First-principles data

CrWCl<sub>6</sub> (space group R-3) / DFT-HSE06 (remark: not the ground state) / total magnetic moment per atom 0.00 μB/atom
Mg<sub>2</sub>Pd<sub>2</sub>Zn (space group Immm) / PET-OMat-S (machine-learned potential) / bulk modulus B 80 GPa
BaAsO3 (space group R3m) / RS-DDH / computed lowest direct band-gap energy E<sub>dir</sub> 4.129 eV
NaZr<sub>2</sub>BiTe<sub>2</sub> (space group R-3m), at a pressure of 1.5 GPa / DFT (LDA) / computed energy band gap 0.00 eV
CsNaZnO2 (space group C2/c) / DFT-PBEsol / enthalpy of formation -1.37 eV/atom
Ta<sub>3</sub>Au<sub>2</sub> (space group I4/mmm) / DFT-PBEsol / D(E) averaged from about 0.2 eV below to about 0.2 eV above E<sub>F</sub> 0.600 states/eV per atom / Hill shear modulus 77.85 GPa / polycrystalline Young's modulus (Hill) 208.5 GPa / elastic stiffness coefficient c<sub>11</sub> 276.6 GPa / elastic stiffness coefficient c<sub>12</sub> 208.0 GPa / elastic stiffness coefficient c<sub>13</sub> 166.2 GPa
CsRbLi<sub>4</sub>AsP (space group Pmm2) / DD-RSH-CAM / computed energy band gap 1.81 eV
Li<sub>2</sub>Ag<sub>2</sub>TiS<sub>4</sub> (space group I-42m) / DFT-r2SCAN (remark: doubtful) / electron band mass 2.06 m_0